Computed values

1. chalcopyrite LISe: SCAN hole effective mass (harmonic mean over directions) 0.477 mₑ